First-principles data

## diamond-cubic Ge (Fd-3m)
WC results
density of states within about 0.4 eV of the Fermi level: 0.035 states/eV per atom

## Ta (Im-3m, No. 229)
DFT-r2SCAN results
density of states within about 0.4 eV of the Fermi level: 1.298 states/eV per atom

## TiNbC2 (P4/mmm, No. 123), 1/1 SL
PBE+SOC results
density of states within about 0.4 eV of the Fermi level: 0.315 states/eV per atom

## ZrNbC2 (P4/mmm, No. 123)
rSCAN results
density of states within about 0.4 eV of the Fermi level: 0.290 states/eV per atom

## AlB2-type TiB2 (P6/mmm, No. 191)
DFT-PBE results
density of states within about 0.4 eV of the Fermi level: 0.136 states/eV per atom
shear modulus (Hill average): 256.1 GPa
Young's modulus (Hill average): 575.5 GPa
elastic constant C11: 649.9 GPa
elastic constant C12: 69.88 GPa
elastic constant C13: 106.0 GPa
experiment: shear modulus 249 GPa (ceramic), Young's modulus 551 GPa (298 K), C11 690 GPa (single crystal), C12 48 GPa (single crystal, dynamic resonance), C13 93 GPa (single crystal, dynamic resonance)

## ordered Hf0.25Ti0.75C (Pm-3m, No. 221)
DFT-r2SCAN results
density of states within about 0.4 eV of the Fermi level: 0.133 states/eV per atom

## Lu2ZrB6 (R-3m, No. 166)
PW91 results
density of states within about 0.4 eV of the Fermi level: 0.247 states/eV per atom

## BeAlNi2 (Fm-3m, No. 225)
DFT-PBEsol results
density of states within about 0.4 eV of the Fermi level: 0.500 states/eV per atom
shear modulus (Hill average): 57.75 GPa
Young's modulus (Hill average): 156.5 GPa
highest zone-centre vibration of the computed cell: 406.1 cm⁻¹
energy of mixing from BeNi and AlNi in the Pm-3m structure: 58.25 meV/atom
Poisson's ratio (Hill average): 0.355

## Al (Fmmm, No. 69)
DFT-PBEsol results
density of states within about 0.4 eV of the Fermi level: 0.390 states/eV per atom
highest zone-centre vibration of the computed cell: 348.1 cm⁻¹

## Mg2Ag2BiSb (P-4m2, No. 115)
DFT-r2SCAN results
density of states within about 0.4 eV of the Fermi level: 0.147 states/eV per atom

## Ti (Fm-3m, No. 225)
PW91 results
density of states within about 0.4 eV of the Fermi level: 1.609 states/eV per atom

## CsCl-type TiRu
DFT-PBEsol results
density of states within about 0.4 eV of the Fermi level: 0.285 states/eV per atom
shear modulus (Hill average): 114.8 GPa
Young's modulus (Hill average): 296.2 GPa
elastic constant C11: 445.7 GPa
elastic constant C12: 129.1 GPa
elastic constant C44: 92.45 GPa